First-principles data

HSE predicts that CoNiGaHg in Pmmm (remark: doubtful: the cell and its end members may not have kept one structure) has a mixing enthalpy with respect to P4/mmm CoNiGa2 and P4/mmm CoNiHg2 of 377.4 meV atom⁻¹.
rev-vdW-DF2 gives Co2Ni2GaHg3 in Fmmm (remark: doubtful: it includes the strain energy of another functional's geometry) a mixing enthalpy with respect to P4/mmm CoNiGa2 and P4/mmm CoNiHg2 of 49.80 meV atom⁻¹.
r2SCAN+rVV10 predicts that HgGa3Ni2Co2 in #69 (remark: doubtful: it includes the strain energy of another functional's geometry) has a mixing enthalpy with respect to P4/mmm CoNiGa2 and P4/mmm CoNiHg2 of 89.66 meV atom⁻¹.